DFT results

| Formula | Symmetry | System | Functional | Remark | Result |
|---|---|---|---|---|---|
| diffusion of subsurface N toward the Si-terminated tetragonal MoSi2(112) surface | - | the most weakly bound atom of an adsorbed layer of 4.8 N atoms/nm² (4 per cell), with the others left on the surface, from its most stable site up to 2.15 Å deep to that on the surface | r2SCAN+rVV10 on rescaled rev-vdW-DF2 geometries | not checked against measurements | overall barrier (without zero-point energy) 0.45 eV |
| F⁻-mediated splitting of Si(OH)3-NHBH2 (SiBN model cluster) at its Si–N bond under aqueous conditions | - | 3 further explicit waters, etchant at 1 mol/L, associative path | DLPNO-CCSD(T)/CBS//B3LYP-D4 plus ωB97M-V/SMD solvation | this method missed its lab check | Gibbs energy of the reactant complex relative to the separated reactants (25 °C) 14.1 kJ/mol; Gibbs energy of the first transition state relative to the separated reactants (Si-F forms, 25 °C) 41.3 kJ/mol; Gibbs energy of the intermediate relative to the separated reactants (adduct, 25 °C) 27.1 kJ/mol; Gibbs energy of the second transition state relative to the separated reactants (Si-N breaks and H transfer, 25 °C) 94.7 kJ/mol; Gibbs energy of the product complex relative to the separated reactants (25 °C) -18.0 kJ/mol |
| bare TiN(100) | - | reaction MoOF4 → MoOF3* + F* at a full inhibitor layer of bis(dimethylamino)dimethylsilane (bound by SiMe2(NMe2)2 → SiC4H12N* + C2H6N*; 1.1 per nm²), 1.78 nm² cell | rev-vdW-DF2//r2SCAN+rVV10 | not checked against measurements; its electronic state is in doubt | transition-state energy (relative to the separated reactants) -2.93 eV; activation barrier (from the adsorbed state) 1.24 eV; shift of the transition-state energy by the inhibitor (inhibited less uninhibited surface, each at its best site) 0.31 eV; reaction energy (from the separated reactants to the adsorbed products) -3.88 eV |
| CaNi2Ge2 | I4/mmm | r2SCAN structure | LAK + Boltzmann transport with a constant mean free path | not checked against measurements | transverse orbital magnetoresistance Δρ/ρ (averaged over three axes, with field times mean free path at 100 T nm) 1.1 %; transverse orbital magnetoresistance Δρ/ρ (averaged over three axes, with field times mean free path at 1000 T nm) 33 %; longitudinal orbital magnetoresistance Δρ/ρ (averaged over three axes, with field times mean free path at 100 T nm) 0.64 %; longitudinal orbital magnetoresistance Δρ/ρ (averaged over three axes, with field times mean free path at 1000 T nm) 16 % |
| boron nitride | F-43m, #216 | magnesium at the boron position (Mg(B)), charge +1, 2 unpaired electrons, no free-carrier scattering, 1e20 defects/cm³ | r2SCAN + T-matrix and Boltzmann transport | this method missed its lab check on dopants that give free carriers; the defect's scattering is probably a little low; leaves out scattering by the defect's spin or reorientation; rough, as its spin state depends on the k-points; sensitive to a small gap between the defect's levels | lattice thermal conductivity at 300 K (free paths limited by boundaries to 20 nm) 54.1 W/(m K); lattice thermal conductivity at 300 K (free paths limited by boundaries to 100 nm) 126 W/(m K); lattice thermal conductivity at 300 K (free paths limited by boundaries to 1000 nm) 219 W/(m K) |
| water attack on cluster-modeled SiGe (Si(GeH3)2F-GeH3) with Si-Ge bond rupture in aqueous solution | - | 3 further explicit waters, in pure water, associative path | ωB97M-V/SMD//B3LYP-D4 | this method missed its lab check | Gibbs energy of the product complex relative to the separated reactants (25 °C) -62.1 kJ/mol |
| aqueous [Co(C2H7O7P2)(H2O)4]⁺ | - | octahedral, quartet, ligand bound by 2 phosphoryl O, protonated at alcohol O and phosphoryl O ×3; ligand, in any protonation state: 1-hydroxyethane-1,1-diphosphonate | ωB97M-V/SMD//B3LYP-D4 with no outer waters | - | lowest Wiberg bond order from Co to the ligand's phosphoryl O 0.16; highest Wiberg bond order from Co to the ligand's phosphoryl O 0.19; lowest Wiberg bond order from Co to water 0.12; highest Wiberg bond order from Co to water 0.17 |
| InGaZnO4 in the amorphous phase | - | Zn atom (bonded to 5 O; 3.46 Å from the defect) at an O vacancy (charge +2; the missing O was bonded to 1 In and 2 Zn; nearest metals In at 2.2 Å, Zn at 2.4 Å, Zn at 2.5 Å, Ga at 2.7 Å and Ga at 2.8 Å) | r²SCAN | not checked against measurements; a learned potential made the glass; without the cell's charged background, about 0.2 eV higher per unit of positive charge; with the core hole its sign may differ | initial-state Zn 1s binding-energy shift (relative to its element's mean in the defect-free film) -0.14 eV; initial-state Zn 1s binding-energy shift (relative to the same atom without the defect) -0.18 eV |
| polar orthorhombic (Pca21) ZrO2 with Ba on 3.12% of the cation sites and compensating vacancies on 1.56% of the O sites | - | clamped to the polar phase's (111) plane at -1% biaxial strain, in its own lowest orientation, one quasi-random Zr31BaO63 cell | r2SCAN+rVV10 | - | effective coordination number of Ba 6.9; mean bond length of Ba 2.593 Å; effective coordination number of Zr 6.6; mean bond length of Zr 2.137 Å; effective coordination number of O 3.3; mean bond length of O 2.137 Å |
| isolated neutral Y–Ag atom pair | - | lowest electronic state found, the interaction energy over the bare nuclei's repulsion | scalar-relativistic r2SCAN | not checked against measurements | screening function (0.7 Å apart) 0.0242; screening function (0.8 Å apart) 0.0165; screening function (0.9 Å apart) 0.0112; screening function (1 Å apart) 0.00760; screening function (1.1 Å apart) 0.00527; screening function (1.2 Å apart) 0.00369 |
| gaseous WOCl4(PMe3) | - | - | PBE0-D3(BJ) | - | W-O distance (centre to ligand) 1.688 Å; shortest W-Cl distance (centre to ligand) 2.271 Å; longest W-Cl distance (centre to ligand) 2.455 Å; W-P distance (centre to ligand) 2.594 Å; intrinsic atomic orbital charge on the central W 1.43 e; Bader charge on the central W 2.60 e |
| isolated neutral Ga–Tl atom pair | - | lowest electronic state found, relative to the separate atoms | scalar-relativistic r2SCAN | not checked against measurements | interaction energy (0.35 Å apart) 8705.3 eV; interaction energy (0.4 Å apart) 5985.5 eV; interaction energy (0.45 Å apart) 4234.0 eV; interaction energy (0.5 Å apart) 3032.0 eV; interaction energy (0.6 Å apart) 1596.2 eV; interaction energy (0.7 Å apart) 898.9 eV |